Simulation summary

We ran rev-vdW-DF2 on NbMoSe5 (P21/m) (on the lattice of NbCrSe5) and found that its DOS within ~0.4 eV of EF is 0.288 states/eV per atom.

We ran DFT (r2SCAN) on rhombohedral SnMg4S2Se3 (#166) and found that its reciprocal of the direction-averaged inverse hole effective mass is 0.824 m₀.

When Ba2Ag4Sn3Bi (P-4m2) is calculated with GAM, the DOS within ~0.2 eV of EF is 0.509 states/eV per atom.

When NiAs-type baria (under 16 GPa) is calculated with hybrid DFT (HSE06), the relative volume change is -14.31 %.

We ran vdW-DF3-opt1 on Hf2Pt2GaBi (P-4m2) and found that its elastic constant C13 is 112.4 GPa, its elastic constant C33 is 205.7 GPa, its elastic constant C44 is 61.33 GPa, its ν_VRH is 0.328, its vL (polycrystal) is 3.992 km/s and its transverse wave speed cT in a polycrystalline solid is 2.020 km/s.

We ran hybrid DFT (HSE06) on tetragonal Fe2La2O3S2 (#139) (magnetic moments reversed on every other (101) plane) and found that its magnetic moment per atom is 0.00 μ_B/atom.

When tetragonal CuFeS2 (copper iron disulfide) (#115) (constrained to the CuAlS2 lattice) is calculated with DFT (LDA), the DOS within ~0.2 eV of EF is 0.992 states/eV per atom, the mean Fermi speed is 2.835 10⁵ m/s, the spin polarization near the Fermi level is -16.40 % and the max. atomic spin moment ms is 1.497 Bohr magnetons. Measurements on unstrained CuFeS2 (chalcopyrite, I-42d) find an ordered moment of 3.9 μB (for Fe).

When monoclinic MgHgCd2Te4 (#8) is calculated with DFT-PBEsol, the theoretical band gap Eg is 0.52 eV.

When tetragonal Sb3S2 (#139) is calculated with r²SCAN+rVV10, the E_form is 0.16 eV atom⁻¹.

We ran DFT (r2SCAN) on CsCl-type strontium monoxide (under 10 GPa) (remark: doubtful) and found that its reciprocal of the direction-averaged inverse hole effective mass is 0.814 m₀.

When Pt3Ag2Cu2 (C2/m) is calculated with hybrid DFT (HSE06), the mean atomic volume is 14.9 Å^3/atom.

We ran DFT (r2SCAN) on orthorhombic In2IrLa (#63) and found that its theoretical band gap Eg is 0.00 eV.

We ran r²SCAN+SOC on tetragonal RuYPO (#129) (+1% isotropic strain within the (001) plane) and found that its DOS within ~0.2 eV of EF is 0.280 states/eV per atom.

We ran HSE06+D3 on orthorhombic CSe2 (carbon diselenide) (#60) and found that its mean atomic volume is 34.2 Å^3/atom.

We ran r²SCAN+D3(BJ) on monoclinic C6H14O5 (#5) (under 3 GPa) and found that its a is 10.35 Å, its b-axis length is 7.076 Å, its c-axis lattice parameter is 4.789 Å, its density ρ is 1.646 g/cm³ and its nearest-neighbor distance averaged over all atoms is 1.049 Å.

When trigonal Nb3ScC2P2 (#156) (ε = +1% along [1-100], all other strain components zero) is calculated with DFT (r2SCAN), the nearest-neighbor distance averaged over all atoms is 2.330 Å, the min. Nb–1NN distance is 2.234 Å and the largest Nb–ligand distance in the first coordination shell is 2.269 Å.